First-principles data

Eu2BeZnSi2 in No. 187 by r2SCAN -> bulk elastic modulus 63 GPa
sulphohalite (Na6(SO4)2ClF) by r2SCAN -> bulk elastic modulus 47 GPa
TaVB2 in Amm2 by r2SCAN -> bulk elastic modulus 291 GPa
TlAg2AlS4 in I-4 by r2SCAN+rVV10 -> bulk elastic modulus 64 GPa
LaRhTl5 in No. 123 by r2SCAN -> bulk elastic modulus 63 GPa
HfTaC2 in No. 166 by PBE -> bulk elastic modulus 280 GPa
GdIr in No. 221 by r2SCAN -> bulk elastic modulus 130 GPa
CaGdMg2Au4 in No. 123 by r2SCAN -> bulk elastic modulus 75 GPa